Q: What does HSE06 give for interstitial O near the interface of ZrO2/SiO2 on Si(001) (1.5 Å into the amorphous SiO2 from interface 3, the second interface of SiO2 with ZrO2, bonded to 1 O + 1 Si at charge 0, bonded to 2 Si at charge -2, Fermi level at the VBM of Si, against O2 molecules) (remark: one site in one model; not checked against measurements)?
A: The defect formation energy E_f for q = 0 is 0.95 eV.